Calculations on RuVNbC [P-6m2, no. 187] with PBEsol yield a resistivity at 300 K of 46.1 μΩ cm.
Calculations on PdCaTe [P-6m2, no. 187] (lattice fixed to that of SrPdTe) with r2SCAN (remark: doubtful) yield a resistivity at 300 K of 195.6 μΩ cm.